## ordered YTa₀.₅Nb₀.₅O₄ [C2, no. 5], neutral Va_Y (site 2 of 2), 24-atom supercell, referenced to the pure elements
SevenNet-0 (machine-learned potential) results
formation energy: 14.07 eV

## ordered EuSe₀.₇₅S₀.₂₅ [Pm-3m, no. 221]
MACE-MPA-0 (machine-learned potential) results
shear modulus (Hill average): 30.87 GPa
Young's modulus (Hill average): 75.59 GPa
highest zone-centre vibration of the computed cell: 164.7 cm⁻¹
energy of mixing from EuS and EuSe in the Fm-3m structure: 18.32 meV/atom
Poisson's ratio (Hill average): 0.224
longitudinal speed of sound in a polycrystal: 3.647 km/s

## Al₂Cd [I4/mmm, no. 139], neutral Al_Cd, 27 atoms per supercell
r²SCAN results
density of states within about 0.4 eV of the Fermi level: 0.373 states/eV per atom

## PbGe (110) surface [F-43m, no. 216], t_film = 13.6 Å
PBE results
mean distance to the nearest neighbour: 2.783 Å
distance between the film's outermost nuclei: 12.09 Å
shortest distance between two atoms: 2.756 Å

## hafnium(IV) silicate (110) surface [F-43m, no. 216], t_film = 8.7 Å
PBE0@PBE results
electron affinity: 4.30 eV

## CsAs₄F₁₃ [I-4, no. 82]
HSE06 results
calculated widest gap near the Fermi level: 6.875 eV
calculated gap between filled and empty levels: 6.875 eV

## TiAl2 [Cmmm], (010) surface, 18.1 Å film
WC results
remark: doubtful: it includes the strain energy of another functional's geometry
surface energy: 1.72 J/m2

## Co2ZrSi2 [I4/mmm], (100) surface, 5.6 Å film
WC results
work function: 4.29 eV

## L11 PtCu (11-20) surface [R-3m, no. 166], t_film = 8.2 Å
PBE results
mean distance to the nearest neighbour: 2.613 Å
distance between the film's outermost nuclei: 6.697 Å
shortest distance between two atoms: 2.588 Å

## calcium monosulfide [F-43m, no. 216], As_S, substitution level 1/16
MACE-MPA-0 (machine-learned potential) results
substitution energy: 2.41 eV

## h-magnesium monoxide (11-20) surface [P6₃/mmc, no. 194], t_film = 3.5 Å
PBE results
electron affinity: 2.50 eV
experiment: MgO (Fm-3m): electron affinity 1 eV

## AlBN₂ (11-20) surface [P3m1, no. 156], t_film = 8.6 Å
PBEsol results
calculated band gap: 2.71 eV

## IrCuAl4 [I422], (100) surface, 6.1 Å film
MACE-MPA-0 (machine-learned potential) results
surface energy: 1.50 J/m2

## ordered Sn₀.₅Ge₀.₅Te₀.₂₅Se₁.₇₅, nanosheet
HSE06 results
remark: doubtful
electron affinity: 5.60 eV

## W₂MoC₃ [P-6m2, no. 187]
r²SCAN results
lattice constant a: 2.916 Å
lattice constant c: 8.502 Å

## SbNbS4 [P3m1], Mo substituting for Nb, 1 in 4
PBE+D3(BJ) results
density of states within about 0.4 eV of the Fermi level: 0.477 states/eV per atom

## ordered AgBr₀.₂₅Cl₀.₂₅I₀.₅ [I4mm, no. 107], nanosheet, thickness 1 layer
PBE+D3(BJ) results
mean distance to the nearest neighbour: 2.746 Å
height between the outermost atoms: 3.743 Å
lattice constant a: 6.047 Å

## calcium difluoride (010) surface [Pmc2₁, no. 26], t_film = 12.5 Å
HSE06@PBE results
ionization potential: 9.69 eV
experiment: CaF2 (Fm-3m): ionisation energy 11.96 eV (printed as work function, counted from valence band top)

## ordered Hf₀.₅Zr₀.₅O₂ (100) surface [Pmmn, no. 59], t_film = 3.5 Å
HSE06@PBE results
calculated band gap: 5.49 eV

## copper monoxide (10-10) surface [P6₃mc, no. 186], t_film = 5.4 Å
LDA results
density of states within about 0.2 eV of the Fermi level: 0.706 states/eV per atom

## NiBi₂TiS₆ [R3, no. 146], Pb_Bi (site 2 of 2), substitution level 1/8
HSE06 results
remark: not the ground state; doubtful: the moment doesn't fit the electron count, so bands are partly filled on this k-mesh
calculated widest gap near the Fermi level: 1.068 eV
calculated gap between filled and empty levels: 0.000 eV
net spin moment of the cell: 7.498 μB
largest spin moment on one atom: 1.500 μB

## nickel trialuminide (010) surface [P2₁/m, no. 11], t_film = 8.6 Å
r²SCAN results
remark: doubtful
density of states within about 0.2 eV of the Fermi level: 0.327 states/eV per atom

## C49 HfSi2 [Cmcm], neutral Si vacancy (next to 6 Hf and 2 Si), 30-atom cell, Hf-rich
LAK results
remark: doubtful: it includes the strain energy of another functional's geometry
formation energy: -0.41 eV

## Nb2VTiN4 [P-3m1], neutral Nb-on-V antisite, 32-atom cell
revPBE results
density of states within about 0.4 eV of the Fermi level: 0.507 states/eV per atom

## CdCl2 [R-3m], neutral Cl vacancy, 48-atom cell, Cd-rich
LDA results
remark: doubtful: it includes the strain energy of another functional's geometry
formation energy: 1.90 eV

## SrCuFeO3 [Amm2], (010) surface, 7.9 Å film
PBEsol results
work function: 3.56 eV

## Mo₃SSe₄Te [Cm, no. 8], nanosheet, thickness 1 layer
PBE+D3(BJ) results
mean distance to the nearest neighbour: 2.505 Å
height between the outermost atoms: 3.596 Å
lattice constant a: 3.294 Å
lattice constant b: 17.08 Å

## ordered ZnSe₀.₆Te₀.₄ [Imm2, no. 44]
PBEsol results
remark: doubtful
mean electronic relative permittivity: 8.336
long-wavelength refractive index (mean over directions): 2.887

## Nb₆BiSb [Pm-3, no. 200]
r²SCAN results
bulk modulus: 174 GPa

## WMo3S6Se2 [P3m1], neutral S vacancy (site 4 of 6), 36-atom cell
PBE+D3(BJ) results
mean outward shift of the defect site's first shell of neighbours: -0.005 Å
largest shift of a host atom: 0.082 Å

## MnGaSn [P4/nmm, no. 129]
LDA results
magnetic moment: 0.53 μB/atom

## CoAl₆ (100) surface [I4/mmm, no. 139], t_film = 7.0 Å
optB88-vdW results
remark: doubtful: it includes the strain energy of another functional's geometry
surface energy: 1.48 J/m2